Computed values

Si(001)-(2×1):H surface, apart from the reacting sites, reaction SiCl4(g) → SiCl3* + Cl* (dissociative adsorption) at the two atoms of one dimer (bare Ge and bare Ge), 2.36 nm² simulation cell / r²SCAN+rVV10 / d_Si-Ge (new bond, final state): 2.36 Å / d_Cl-Ge (new bond, final state): 2.19 Å
Cl-covered Ge(111), reaction SiCl2(g) + Cl* → SiCl3* (insertion in a surface bond) at a surface Ge atom, 1.25 nm² cell / r²SCAN+rVV10 / d_Si-Ge (new bond, final state): 2.47 Å / d_Si-Cl (new bond, final state): 2.02 Å